Calculated properties

Calculations on SrYCuSe3 [Cmcm, no. 63] with DFT (r2SCAN) yield a theoretical least direct gap of 1.57 eV.